Calculations on CdPb4Se5 [I4/mmm] with HSE06 hybrid DFT yield a volume of 28 Å^3/atom.